{"formula": "α-cristobalite SiO2(101) with surface Si-H at 4.9 per square nanometre", "case": "C atom (in C5H9O2; bonded to 3 H and C; one of 2 alike) of reacted acetylacetone (enol) (turned into C5H9O2 (with H from the slab, on Si)), adsorbed at an areal density of 0.61/nm²", "xc": "HSE06 ΔSCF on r²SCAN+rVV10 geometries", "remark": "its lab check passed, but had no case like this; other products may be lower", "C 1s BE (vs. E_vac of the adsorbate-free surface, one-point calibration to experiment) [eV]": 290.03}